Calculated properties

Task: estimate the DFT (r2SCAN) result for an In atom (bonded to 5 O; 2.80 Å from the defect) at an O vacancy (charge 0; the missing O was bonded to 4 In; nearest metals In at 1.8 Å, In at 2.0 Å, In at 2.8 Å, In at 2.8 Å and In at 3.7 Å) in amorphous indium-zinc oxide (5:1 In:Zn) (remark: not checked against measurements; a learned potential made the glass; the structure isn't a minimum in HSE06; it may ionize in a larger cell; includes a lasting rearrangement of the glass; with the core hole its sign may differ).
Answer: initial-state In 1s binding energy relative to the average for indium in the defect-free film -0.05 eV and In 1s binding energy shift in the initial-state approximation, relative to the same atom without the defect -0.14 eV

Task: estimate the r²SCAN+rVV10 result for the reaction N-WF5* + NH3 → N-WF4(NH2)* + HF (co-reactant's ligand exchange; following N-H* + WF6 → N-WF5* + HF; the grafted W is bonded to one N of the surface; one surface proton has also moved) on β-Si3N4(0001), surface coverage 6.0 NH2 nm⁻² and 6.0 NH nm⁻² (1.50 nm² supercell).
Answer: r(W-N), bond formed, in the product geometry 1.95 angstrom

Q: What does transition-state theory on HSE06-D3(BJ)//r²SCAN+rVV10 give for bis(ethylcyclopentadienyl)ruthenium adsorbed on a full inhibitor layer of butanethiol (bound by BuSH + OH* → C4H9S* + H2O; 3.0 per nm²) on hydroxylated monoclinic ZrO2(-111), with 4.5 bridging OH per nm² (1.33 nm² cell, gas at 10 Pa) (remark: not checked against measurements; with estimated vibrations)?
A: The log10 of the equilibrium fractional coverage by the intact molecule at 250 °C, ignoring reactions is -6.4.

Q: What does rev-vdW-DF2 give for SiBr/Mo3Si(110) (Si-terminated)?
A: The minimum Si(ads)-Si(surf) bond distance is 2.49 angstrom, the shortest adsorbate-to-substrate Si–Mo bond distance is 2.50 angstrom and the intramolecular Si–Br bond length of the adsorbed species is 2.24 angstrom.

Q: What does HSE06//r²SCAN+rVV10 give for AlN(10-10), with one F on each top Al and one H on each top N, after adsorbing 6.5 HF per nm² (0.93 nm² cell) (remark: a rebuilt layer, which a real surface needn't reach)?
A: The E_VBM − E_vac for the upper half of the slab is -7.76 eV and the LUMO level of the upper half of the slab relative to vacuum is -2.41 eV.

Task: estimate the DFT (r2SCAN) result for an O atom (neighbours Zn at 1.89 Å (which has 4 O), Zn at 1.89 Å (3 O), Zn at 1.91 Å (4 O); 3.76 Å from the defect) at an O vacancy (charge +1; the missing O was bonded to 4 Zn; nearest metals Zn at 1.6 Å, Zn at 2.1 Å, Zn at 2.7 Å, Zn at 2.7 Å and Ga at 3.2 Å) in amorphous gallium-zinc oxide (1:5 Ga:Zn) (remark: a learned potential made the glass; this form is never the stable one in HSE06).
Answer: Ns↑ − Ns↓ in the atom's PAW sphere 0.003 electrons and p component of the local spin magnetization in the PAW sphere 0.038 electrons

Q: What does HSE06 on r²SCAN geometries give for an In atom (neighbours O at 2.09, 2.10, 2.14, 2.23, 2.26 and 2.51 Å; nearest metal Ga at 2.99 Å; 2.77 Å from the defect) at interstitial H (charge +1; as a hydroxyl; nearest metals Ga at 2.3 Å, Zn at 2.5 Å, Zn at 2.7 Å, In at 2.8 Å and In at 3.5 Å) in amorphous InGaZnO4 (cooled at 270 K/ps) (remark: such values missed their lab check, which had only other elements; a learned potential made the glass; includes a lasting rearrangement of the glass)?
A: The quadrupole coupling constant C_Q of ¹¹⁵In is 300 MHz and the electric field gradient asymmetry parameter is 0.24.

Task: estimate the transition-state theory with Eckart tunneling on PW6B95-D3(BJ)//ωB97X-D3(BJ) result for the gas-phase protolysis IrF6 + HCOOH → Ir(HCOO)F5 + HF (remark: the same calculation in ωB97M-V missed its lab check on rates; strong spin-orbit coupling is left out).
Answer: log₁₀ of the rate coefficient in cm³ molecule⁻¹ s⁻¹ at 100 °C in the high-pressure limit -30.8, log₁₀ of the rate coefficient in cm³ molecule⁻¹ s⁻¹ at 200 °C in the high-pressure limit -26.9, log₁₀ of the rate coefficient in cm³ molecule⁻¹ s⁻¹ at 300 °C in the high-pressure limit -24.2 and log₁₀ of the rate coefficient in cm³ molecule⁻¹ s⁻¹ at 400 °C in the high-pressure limit -22.4

Task: estimate the ωB97M-V//ωB97X-D3(BJ) result for the gas-phase dissociative electron attachment e⁻ + SnMe3(NHMe) → SnMe2(NHMe) + CH3⁻ (remark: not checked against measurements).
Answer: reaction threshold energy from thermochemistry at 0 K 2.80 eV

Task: estimate the CCSD(T)//PBE0-D3(BJ) result for the gas-phase reaction TiCl(OH)3 → TiCl(OH)2 + OH (remark: not checked against measurements).
Answer: BDE at 298 K 436.2 kJ/mol

Task: estimate the RPBE ΔSCF on r²SCAN+rVV10 geometries result for a C atom (in C4H11OSi; bonded to 2 H, O and C) of reacted SiMe3(OEt) (split into C4H11OSi (on Ru) and CH3 (on Ru)) on bare Ru(0001) (coverage 0.99 per nm²) (remark: its lab check passed, but had no case like this; other products may be lower).
Answer: binding energy of the C 1s photoemission line (zero at the Fermi level, calibrated using one measured line) 285.65 eV

Task: estimate the ωB97M-V//PBE0-D3(BJ) result for gaseous Pb(NMe2)3.
Answer: ground-state spin multiplicity 2

Q: What does r²SCAN+rVV10 give for the etch step (*O)(*Si)(*SiCl)SiCl + Cl2(g) → (*O)(*Si)SiCl2 + *SiCl2 (Cl2 breaking the Si-Si dimer bond; O inserted in one of its back bonds) on Cl-Si(100) surface (2×1, 1 Cl on each dimer atom) (cell area 1.18 nm²) (remark: its k-points omit Γ, so the gap may be too wide)?
A: The slab HOMO energy vs. vacuum before the reaction step is -6.27 eV and the position of the slab's lowest empty level prior to reaction, with the vacuum level set to zero is -4.56 eV.

Task: estimate the r²SCAN+rVV10 result for a short-circuited NiAl/KNbO3/NiAl (001) heterostructure with Ni-terminated NiAl and with KNbO3 in the tetragonal P4mm phase (17-cation-layer film, NbO2 termination, CsCl-structured NiAl strained to the film lattice, abrupt monodomain model, polarization pointing from the first layer to the last) (remark: not checked against measurements).
Answer: mean cation Bader charge q_Bader in cation plane 1 2.57 e, mean cation Bader charge q_Bader in cation plane 2 0.83 e, mean cation Bader charge q_Bader in cation plane 3 2.85 e, mean cation Bader charge q_Bader in cation plane 4 0.83 e, mean cation Bader charge q_Bader in cation plane 5 2.86 e and mean cation Bader charge q_Bader in cation plane 6 0.83 e

Q: What does DFT (r2SCAN) give for an interstitial Ru atom (Ru_i) in monoclinic hafnium dioxide [P2_1/c] (energetically preferred configuration in each charge state) (remark: the spin is unsure; not checked against measurements)?
A: The relaxation volume at charge +2, Fermi level at the top of the valence band is 9.7 Å3 and the ΔV_rel (q = +2, EF = EC) is 11.4 Å3.

Task: estimate the DFT (r2SCAN) result for a B dopant on an O site (B_O) in rock salt magnesia (relaxed off-site B, interstitial–vacancy-like configuration, defect charge +3).
Answer: B displacement from the ideal lattice site 1.81 angstrom